First-principles data

Within MVS, VOBr2 (space group Immm) (spins ferromagnetic) is found to have a mean density of states in a window of roughly ±0.4 eV centred on E_F of 0.306 states/eV per atom, a degree of spin polarisation around E_F of 99.62 % and a largest single-site spin moment (m_max) of 1.121 μ_B.

In2Al4PSb5 (space group P3m1) (on the lattice of In2Ga4PSb5) was studied in r2SCAN meta-GGA, where its energy at which optical absorption first reaches 10 per micrometre equals 2.374 eV, its reflectance at 589 nm equals 35.35 %, its n(589 nm) equals 3.917, its Im(ñ) at 589 nm equals 0.241, its n(193 nm) equals 0.946 and its Im(ñ) at 193 nm equals 2.359.

Within r2SCAN meta-GGA, Ca4CdSn2 (space group R-3m) (on the lattice of Ca4ZnSn2) is found to have a mean nearest-neighbour (NN) spacing of 3.243 Å and an average distance from the Cd site to its 8 nearest neighbors of 3.278 Å.

CuAsN2 (space group Fdd2) (I-42d ordering) was studied in r2SCAN meta-GGA, where its lattice parameter a equals 6.512 Å, its unit-cell edge length b equals 6.512 Å, its c-axis lattice parameter equals 8.413 Å, its D_calc equals 6.200 g/cm^3 and its mean nearest-neighbour (NN) spacing equals 1.882 Å.

Within r2SCAN+D3(BJ), SiHBr3 (space group P63) (at 2 GPa) is found to have a calculated direct gap E_g,dir of 5.004 eV.

HfFeRhIn (space group F-43m) (at the lattice parameters of HfFeRhAl) was studied in AM05, where its mean density of states in a window of roughly ±0.2 eV centred on E_F equals 0.176 states/eV per atom, its mean Fermi speed equals 3.171 10⁵ m/s and its largest single-site spin moment (m_max) equals 0.000 μ_B.

Within MACE-MPA-0 (machine-learned potential), Mg2ScMoO6 (space group C2/m) (remark: without LO-TO splitting) is found to have a highest optical phonon frequency at Γ of 743 1/cm.

Within DFT (PBEsol), La4O3 (space group I4/mmm) (+1% biaxial strain in the (001) plane, other dimensions held) is found to have a calculated energy band gap of 0.00 eV.

CuRuNb2 (space group P4/mmm) was studied in r2SCAN meta-GGA, where its mean density of states in a window of roughly ±0.4 eV centred on E_F equals 0.905 states/eV per atom.

spinel zinc gallium oxide (space group Fd-3m) (ε_[001] = +0.8%, uniaxial) was studied in DFT (PBEsol), where its E_strain equals 0.185 meV/atom and its applied uniaxial stress (σ > 0 for tension) equals 1.144 GPa.

AtIBr2 (space group Cmc21) (P = 2 GPa) was studied in r2SCAN+D3(BJ), where its hole effective mass m_h* harmonically averaged over directions equals 1.125 m_e.

SiP2O6F2 (space group P-3) was studied in HLE16 (remark: doubtful), where its hole effective mass m_h* harmonically averaged over directions equals 3.350 m_e.

Within HSE06 hybrid DFT, Cd4SSe2Te (space group Amm2) (P = 8 GPa) is found to have a calculated direct gap E_g,dir of 1.250 eV.

Within vdW-DF, InGaAl2N3P (space group Imm2) (remark: doubtful: it includes the strain energy of another functional's geometry) is found to have an enthalpy of formation of -0.62 eV per atom.

Within SevenNet-l3i5 (machine-learned potential), NaCdF3 (space group R3c) (-2% uniaxial strain along [11-20]) is found to have an E_strain of 0.963 meV/atom and an applied uniaxial stress (σ > 0 for tension) of -0.997 GPa.

USn3 (space group P4/mmm) ((110) biaxial strain, ε = +1.5%) was studied in HSE06 hybrid DFT, where its magnetic moment per atom equals 0.00 μB per atom.

Within DFT (PBEsol), Co5Al4Si (space group P4/mmm) is found to have a cell volume per atom of 11.1 Å³ per atom.

Within r2SCAN meta-GGA, Al6NP3As2 (space group Pm) is found to have an enthalpy of formation of -0.70 eV per atom.

Nb7W6O30 (space group P3) was studied in DFT (PBEsol) (remark: without LO-TO splitting), where its highest optical phonon frequency at Γ equals 961 1/cm.

Within SCAN+rVV10, LaPdGa (space group P-6m2) is found to have a mean density of states in a window of roughly ±0.2 eV centred on E_F of 0.669 states/eV per atom and a mean Fermi speed of 5.028 10⁵ m/s.

Within vdW-DF, rutile VO2 (space group P42/mnm) (+2.25% shear strain between [110] and [001]) is found to have a magnetic moment per atom of 0.33 μB per atom.

Within r2SCAN+D3(BJ), VNb2S3Se3 (space group P3m1) is found to have a D_calc of 5.255 g/cm^3, a mean nearest-neighbour (NN) spacing of 2.477 Å, a lattice parameter a of 3.402 Å, a c-axis lattice parameter of 17.97 Å and an average distance from the V site to its 6 nearest neighbors of 2.439 Å.

Mg2Y3Sn (space group P-3m1) was studied in vdW-DF-cx, where its enthalpy of formation equals -0.38 eV per atom.

InGaO3 (space group Cmc21) was studied in HSE06+D3, where its distance from In to its farthest first-shell neighbor equals 2.260 Å.